Within r2SCAN+rVV10 with HSE06 band edges, a MgO(100) [Fm-3m]/Cs2O(10-14) [R-3m] heterostructure, fit 3 is found to have a valence band offset of MgO with respect to Cs2O of -1.10 eV and a conduction band offset of MgO with respect to Cs2O of 3.32 eV.